Task: estimate the r²SCAN result for Zr₈O₃N [#12].
Answer: permittivity at 633 nm (ε1) 1.5 and permittivity at 633 nm (ε2) 17

Task: estimate the r²SCAN+rVV10 result for PaBa₂KSe₅ [#71].
Answer: electron mass (along a) 2.1 m_e, electron mass (along c) 14 m_e and electron mass (along b) 22 m_e